{"formula": "β-phase Si3N4 (0001) surface with areal densities of 6.0 OH/nm² and 6.0 NH/nm²", "case": "band of the bend of NH bonded to two Si (mixed with the antisymmetric Si-N stretch of NH bonded to two Si; one mode per cell) at the reacting site after the step O-H* + SiMe3(NMe2) → O-SiMe3* + HNMe2, cell area 1.5 nm²", "xc": "DFT (PBEsol)", "remark": "such values missed their lab check in r2SCAN+rVV10; the product may have lower forms", "wave number (harmonic) [1/cm]": 1137}
{"formula": "alpha-quartz SiO2", "sg": "P3_221, No. 154", "case": "substitutional fluorine impurity at the oxygen site adjacent to a substitutional tin impurity at the silicon site, charge 0, C1 symmetry, local vibrational mode: the only one, mainly a stretch of Si-F, in a phonon gap", "xc": "RPBE at r2SCAN's lattice", "remark": "its lab check passed, but had no case like this", "wave number within the harmonic approximation [1/cm]": 904}